Calculated properties

compound	symmetry	system	method	remark	change in relaxed work of separation per Ge atom (bulk-to-surface segregation energy, negative if embrittling) [eV]	relative shift of the relaxed separation work from the pure-crystal value [%]
cobalt metal	P63/mmc	cleavage along a (0001) plane doped with Ge at Co sites, Γ_Ge = 4.78 nm⁻² (1 per 4 primitive 2D cells), cell charge q = 0, cleaved between atomic planes spaced by 1.98 Å	r2SCAN+rVV10 on rescaled PBEsol geometries	the same calculation in PBEsol missed its lab check	-1.18	-17.6
elemental rhodium	Fm-3m	cleavage along a (111) plane doped with Ge at Rh sites, Γ_Ge = 4.0 nm⁻² (1 per 4 primitive 2D cells), cell charge q = 0, cleaved between atomic planes spaced by 2.19 Å	r2SCAN	this method missed its lab check	-0.81	-11.5